DFT results

Crystal, Case, Method, Remark, Result
germanium dangling bond back-bonded to three germanium atoms near the interface of Al2O3 with Ge(001), "0.7 Å into the Ge from interface 1, the upper (001) face of Ge against Al2O3, total charge +1, reaction: Ge-H + H on an anion → bare Ge + H2", r2SCAN + transition-state theory with a kT/h prefactor, one path at one site in one model; an end point may not be fully relaxed; the reactants have a lower arrangement; not checked against measurements, "common logarithm of the forward rate coefficient in s⁻¹, with zero-point correction, at 125 °C -12.9; common logarithm of the forward rate coefficient in s⁻¹, with zero-point correction, at 400 °C -2.1"
a-Al2O3/a-In3GaZn2O8 interface with a nearby oxygen vacancy, "5.1 Å into the amorphous Al2O3 from interface 2, total charge 0, reaction: the O vacancy + H2 → 2 H on its cations", r2SCAN + transition-state theory with a kT/h prefactor, one path at one site in one model; not checked against measurements, "common logarithm of the forward rate coefficient in s⁻¹, with zero-point correction, at 125 °C 2.2; common logarithm of the forward rate coefficient in s⁻¹, with zero-point correction, at 400 °C 6.8; decadic logarithm of the ZPVE-corrected rate constant of the reverse reaction in s⁻¹ at 125 °C -6.0; decadic logarithm of the ZPVE-corrected rate constant of the reverse reaction in s⁻¹ at 400 °C 2.0"
a-La2O3/a-SiO2 interface with a nearby oxygen vacancy, "0.5 Å into the amorphous La2O3 from interface 1, total charge 0, reaction: the O vacancy + H2 → 2 H on its cations", HISS + transition-state theory with a kT/h prefactor, one path at one site in one model; not checked against measurements, "common logarithm of the forward rate coefficient in s⁻¹, with zero-point correction, at 125 °C 10.6; common logarithm of the forward rate coefficient in s⁻¹, with zero-point correction, at 400 °C 11.8; decadic logarithm of the ZPVE-corrected rate constant of the reverse reaction in s⁻¹ at 125 °C -2.3; decadic logarithm of the ZPVE-corrected rate constant of the reverse reaction in s⁻¹ at 400 °C 4.2"
Ge dangling bond back-bonded to three Ge atoms near the nitrided GeO2/Ge(001) interface, "0.9 Å into the Ge from interface 1, total charge 0, reaction: Ge• + H2 → Ge-H + H", HSE06 + transition-state theory with a kT/h prefactor, "one path at one site in one model; the released atom ends up bonded, not free; not checked against measurements", "common logarithm of the forward rate coefficient in s⁻¹, with zero-point correction, at 125 °C 2.2; common logarithm of the forward rate coefficient in s⁻¹, with zero-point correction, at 400 °C 6.8"
trivalent silicon center bonded to one Si and two O atoms near the interface in SiO2-covered Si0.75Ge0.25(110) strained to match Si, "1.4 Å into the amorphous SiO2 from interface 1, total charge 0, reaction: Si-H → H in one of that atom's back bonds", RPBE + transition-state theory with a kT/h prefactor, one path at one site in one model; the bonds that change differ from those named; a lower spin state wasn't relaxed; the same calculation in HSE06 missed its lab check, "common logarithm of the forward rate coefficient in s⁻¹, with zero-point correction, at 125 °C -17.9; common logarithm of the forward rate coefficient in s⁻¹, with zero-point correction, at 400 °C -5.1; decadic logarithm of the ZPVE-corrected rate constant of the reverse reaction in s⁻¹ at 125 °C 2.0; decadic logarithm of the ZPVE-corrected rate constant of the reverse reaction in s⁻¹ at 400 °C 6.7"
Si dangling bond (backed by three O) near the interface of SiO2 on Si(001) under 1.5% biaxial tension, "3.6 Å into the amorphous SiO2 from interface 2, total charge 0, reaction: Si• + H2 → Si-H + H", r2SCAN + transition-state theory with a kT/h prefactor, one path at one site in one model; the same calculation in HSE06 missed its lab check, "common logarithm of the forward rate coefficient in s⁻¹, with zero-point correction, at 125 °C 8.5; common logarithm of the forward rate coefficient in s⁻¹, with zero-point correction, at 400 °C 10.5"
regular Si-O bond near the interface of Si4O5N2 on Si(001), "0.7 Å into the Si from interface 1, total charge 0, reaction: Si-O + H2 → Si-H + H-O", r2SCAN+rVV10 + transition-state theory with a kT/h prefactor, one path at one site in one model; not checked against measurements, "common logarithm of the forward rate coefficient in s⁻¹, with zero-point correction, at 125 °C -2.4; common logarithm of the forward rate coefficient in s⁻¹, with zero-point correction, at 400 °C 4.1; decadic logarithm of the ZPVE-corrected rate constant of the reverse reaction in s⁻¹ at 125 °C -1.0; decadic logarithm of the ZPVE-corrected rate constant of the reverse reaction in s⁻¹ at 400 °C 4.9"
N3≡Ga• dangling bond near the Al2O3/Al0.25Ga0.75N(0001) interface, "0.9 Å into the Al0.25Ga0.75N from interface 1, the Ga face, (0001), of Al0.25Ga0.75N against Al2O3, total charge 0, reaction: Ga-H + HF → Ga-F + H2", r2SCAN+rVV10 + transition-state theory with a kT/h prefactor, one path at one site in one model; an end point may not be fully relaxed; not checked against measurements, "common logarithm of the forward rate coefficient in s⁻¹, with zero-point correction, at 125 °C 10.4; common logarithm of the forward rate coefficient in s⁻¹, with zero-point correction, at 400 °C 11.7"